Task: estimate the r2SCAN+rVV10 result for normal Al-O bond near the interface of a-Al2O3 on a-InGa3Zn2O8 (0.1 Å into the amorphous InGa3Zn2O8 from interface 1, total charge 0, reaction: among the atoms of Al-O + H2, a step that breaks In-O and H-H and forms In-H, Zn-O and O-H) (remark: one path at one site in one model; a more direct path may be much lower; not checked against measurements).
Answer: energy at the top of the minimum-energy path relative to the unreacted neutral site and isolated H2 2.10 eV

Q: What does RPBE give for a regular B-N bond near the interface of h-BN on monolayer MoS2 (1.8 Å into the h-BN from interface 1, total charge 0, reaction: among the atoms of B-N + H2, a step that breaks H-H and forms B-H and N-H) (remark: one path at one site in one model; a more direct path may be much lower; an end point may not be fully relaxed; may include a change elsewhere in the stack; not checked against measurements)?
A: The energy at the top of the minimum-energy path relative to the unreacted neutral site and isolated H2 is 3.06 eV.

Q: What does r2SCAN+rVV10 give for an O vacancy near the interface of SiO2 on Si(001) (0.0 Å into the Si from interface 1, total charge 0, reaction: Si-Si + H2 → Si-H + H-Si) (remark: one path at one site in one model; not checked against measurements)?
A: The energy at the top of the minimum-energy path relative to the unreacted neutral site and isolated H2 is 2.22 eV.

Task: estimate the r²SCAN result for normal In-O bond near the interface of a-HfO2 on a-In2O3 (0.5 Å into the amorphous In2O3 from interface 1, total charge 0, reaction: among the atoms of In-O + H2, a step that breaks In-O, In-O, In-O, In-O, In-O, In-O and H-H and forms In-O, In-O, In-O, In-H, In-H, In-O, In-O, In-O and O-H) (remark: one path at one site in one model; a more direct path may be much lower; not checked against measurements).
Answer: energy at the top of the minimum-energy path relative to the unreacted neutral site and isolated H2 1.94 eV

Task: estimate the HSE06 result for normal Hf-O bond near the interface of a-HfO2 on a-InGaZn4O7 (0.9 Å into the amorphous HfO2 from interface 1, total charge 0, reaction: Hf-O + H2 → Hf-H + H-O) (remark: one path at one site in one model; not checked against measurements).
Answer: energy at the top of the minimum-energy path relative to the unreacted neutral site and isolated H2 1.36 eV and EFS relative to neutral site + H2(g) 0.42 eV

Q: What does r²SCAN give for near-interface oxygen vacancy in a-Al2O3/a-In3GaZn2O8 (2.6 Å into the amorphous In3GaZn2O8 from interface 1, total charge 0, reaction: the O vacancy + H2 → 2 H on its cations) (remark: one path at one site in one model; not checked against measurements)?
A: The energy at the top of the minimum-energy path relative to the unreacted neutral site and isolated H2 is 1.39 eV and the EFS relative to neutral site + H2(g) is 0.49 eV.

Task: estimate the RPBE result for regular Si–Si bond near the Si(001)/Si4O5N2 interface (0.1 Å into the amorphous Si4O5N2 from interface 2, total charge 0, reaction: Si-Si + H2 → Si-H + H-Si) (remark: one path at one site in one model; more than one step, with one saddle converged; not checked against measurements).
Answer: energy at the top of the minimum-energy path relative to the unreacted neutral site and isolated H2 2.50 eV

Q: What does r²SCAN give for near-interface oxygen vacancy in a-Al2O3/a-InGaZnO4 (0.4 Å into the amorphous Al2O3 from interface 2, total charge 0, reaction: the O vacancy + H2 → 2 H on its cations) (remark: one path at one site in one model; the H2 is bound to the site; not checked against measurements)?
A: The energy at the top of the minimum-energy path relative to the unreacted neutral site and isolated H2 is 1.32 eV and the EFS relative to neutral site + H2(g) is 0.32 eV.